Simulation summary

Crystal  Symmetry  Case  Method  Remark  Result
Al3Cr  I4/mmm, no. 139  -  LDA  not the ground state  density of states within about 0.2 eV of the Fermi level 0.612 states/eV per atom; mean Fermi velocity 1.891 10⁵ m/s; spin polarisation near the Fermi level 61.82 %; largest spin moment on one atom 1.110 μB
C2TaTi  Pmmn, no. 59  -  LDA  -  density of states within about 0.2 eV of the Fermi level 0.293 states/eV per atom
B2CoNi  Amm2, no. 38  under 8 GPa  HSE12s  -  density of states within about 0.2 eV of the Fermi level 0.295 states/eV per atom; mean Fermi velocity 5.630 10⁵ m/s
B19 PtV  -  ε_[001] = +3%, uniaxial  HSE06  -  density of states within about 0.2 eV of the Fermi level 0.814 states/eV per atom; mean Fermi velocity 4.061 10⁵ m/s; energy relative to the unstrained cell 9.778 meV/atom; uniaxial stress, positive in tension 7.320 GPa
Ca2Pd3Au  R-3m  -  PBEsol  -  density of states within about 0.2 eV of the Fermi level 0.464 states/eV per atom; shear modulus (Hill average) 44.43 GPa; Young's modulus (Hill average) 117.2 GPa; elastic constant C11 169.0 GPa; elastic constant C12 72.25 GPa; elastic constant C13 74.36 GPa
Ti3B2  P4/mbm  on the lattice of V3B2  LDA  -  density of states within about 0.2 eV of the Fermi level 0.907 states/eV per atom
CuGaTe2  R-3m  -  r²SCAN+D4  -  density of states within about 0.2 eV of the Fermi level 0.563 states/eV per atom; mean Fermi velocity 6.970 10⁵ m/s
Cu2Ga2Ge  P-3m1, no. 164  -  PBEsol  -  density of states within about 0.2 eV of the Fermi level 0.349 states/eV per atom; Drude plasma energy (mean over directions) 7.555 eV; Drude plasma energy (in the basal plane) 7.632 eV; Drude plasma energy (along c) 7.400 eV; resistivity times mean free path, ρλ (mean over directions) 8.626 10⁻¹⁶ Ω m²; resistivity times mean free path, ρλ (in the basal plane) 8.393 10⁻¹⁶ Ω m²
GeSi6C  P3m1  +1% biaxial strain in the (0001) plane  r²SCAN+rVV10  -  density of states within about 0.2 eV of the Fermi level 0.063 states/eV per atom
WC-type MoP  -  +0.75% shear, axes [11-20] and [1-100]  WC  -  density of states within about 0.2 eV of the Fermi level 0.408 states/eV per atom; mean Fermi velocity 6.003 10⁵ m/s
In2SnS  R-3m  -  r²SCAN  -  density of states within about 0.2 eV of the Fermi level 0.413 states/eV per atom; mean Fermi velocity 9.117 10⁵ m/s
FeNi2Te4  C2/m, no. 12  under 10 GPa  LDA  -  density of states within about 0.2 eV of the Fermi level 0.756 states/eV per atom
La2MgY  P4mm, no. 99  (001)-plane biaxial strain: +1.6%  SOGGA  -  density of states within about 0.2 eV of the Fermi level 1.237 states/eV per atom; mean Fermi velocity 2.881 10⁵ m/s; energy relative to the unstrained cell 1.183 meV/atom; mean in-plane stress, positive in tension 0.443 GPa
ScCu2  P6/mmm  -  r²SCAN  -  density of states within about 0.2 eV of the Fermi level 0.675 states/eV per atom; mean Fermi velocity 4.798 10⁵ m/s; Drude plasma energy (mean over directions) 5.640 eV; Drude plasma energy (in the basal plane) 6.182 eV; Drude plasma energy (along c) 4.358 eV; resistivity times mean free path, ρλ (mean over directions) 8.982 10⁻¹⁶ Ω m²
A15 PtV3  Pm-3n, no. 223  -  optB88-vdW  -  density of states within about 0.2 eV of the Fermi level 1.480 states/eV per atom
GeIr  P213, no. 198  -  optB88-vdW  -  density of states within about 0.2 eV of the Fermi level 0.231 states/eV per atom
Sn2Sr  P-3m1, no. 164  -  vdW-DF2  -  density of states within about 0.2 eV of the Fermi level 0.093 states/eV per atom; shear modulus (Hill average) 16.19 GPa; Young's modulus (Hill average) 41.27 GPa; elastic constant C11 58.46 GPa; elastic constant C12 22.24 GPa; elastic constant C13 19.71 GPa
PdRh2Zn3  P4/mmm, no. 123  (100)-plane biaxial strain: +0.5%  HSE06  -  density of states within about 0.2 eV of the Fermi level 0.291 states/eV per atom; energy relative to the unstrained cell 0.489 meV/atom; mean in-plane stress, positive in tension 1.103 GPa
Co2FeNPd  P4/mmm, no. 123  +1.12% shear, axes [110] and [001]  PBEsol  -  density of states within about 0.2 eV of the Fermi level 0.914 states/eV per atom; spin polarisation near the Fermi level -60.78 %; largest spin moment on one atom 2.507 μB; energy relative to the unstrained cell 0.380 meV/atom; shear stress 1.015 GPa
NbVW2  Fm-3m  -  r²SCAN  -  density of states within about 0.2 eV of the Fermi level 0.757 states/eV per atom; mean Fermi velocity 6.037 10⁵ m/s; Drude plasma energy (mean over directions) 7.599 eV; resistivity times mean free path, ρλ (mean over directions) 6.626 10⁻¹⁶ Ω m²
Ge2ScY  Amm2, no. 38  -  TPSS  -  density of states within about 0.2 eV of the Fermi level 0.507 states/eV per atom; mean Fermi velocity 4.537 10⁵ m/s
AlBGa2Sb4  P3m1, no. 156  (0001)-plane biaxial strain: -1%  r²SCAN+SOC  -  density of states within about 0.2 eV of the Fermi level 0.026 states/eV per atom; energy relative to the unstrained cell 2.266 meV/atom; mean in-plane stress, positive in tension -1.412 GPa
Al2C  P63/mmc  -  rev-vdW-DF2  doubtful  density of states within about 0.2 eV of the Fermi level 0.051 states/eV per atom
NiSn2  Fm-3m  -  LDA  doubtful  density of states within about 0.2 eV of the Fermi level 0.387 states/eV per atom; mean Fermi velocity 8.587 10⁵ m/s
NbSiTb  P4/nmm, no. 129  -  HSE06  -  density of states within about 0.2 eV of the Fermi level 1.185 states/eV per atom; spin polarisation near the Fermi level -78.60 %; largest spin moment on one atom 6.377 μB
CuAl2-type NiTa2  I4/mcm, no. 140  -  PBEsol  -  density of states within about 0.2 eV of the Fermi level 0.991 states/eV per atom; shear modulus (Hill average) 87.47 GPa; Young's modulus (Hill average) 233.3 GPa; elastic constant C11 345.5 GPa; elastic constant C12 205.9 GPa; elastic constant C13 151.0 GPa
Au4BaPt  Cmmm, no. 65  under 4 GPa  LDA  -  density of states within about 0.2 eV of the Fermi level 0.267 states/eV per atom
AlCu4Mg  F-43m, no. 216  -  r²SCAN+SOC  -  density of states within about 0.2 eV of the Fermi level 0.448 states/eV per atom
Pd2W  Immm, no. 71  (001)-plane biaxial strain: +3%  HSE06  -  density of states within about 0.2 eV of the Fermi level 0.439 states/eV per atom; mean Fermi velocity 6.618 10⁵ m/s; energy relative to the unstrained cell 40.47 meV/atom; mean in-plane stress, positive in tension 13.87 GPa
CoSiTi  P-62m, no. 189  -  LDA  -  density of states within about 0.2 eV of the Fermi level 0.724 states/eV per atom
GaGe2Y  P4/mmm, no. 123  -  MS-B86bl  -  density of states within about 0.2 eV of the Fermi level 0.350 states/eV per atom
C3TiZr5  R3, no. 146  in the unit cell of TiTa5C3  PBEsol  -  density of states within about 0.2 eV of the Fermi level 0.728 states/eV per atom